Computed values

According to r²SCAN with HSE06 band edges, the interface between TiSb2 and AlGaN2 (000-1) (remark: this method failed its lab check) has an electron barrier of 1.37 eV and a hole barrier of 2.81 eV.